Computed values

| compound | symmetry | method | volume [Å³ per atom] |
|---|---|---|---|
| SnGeSi | C2/m, #12 | DFT (PBEsol) | 25 |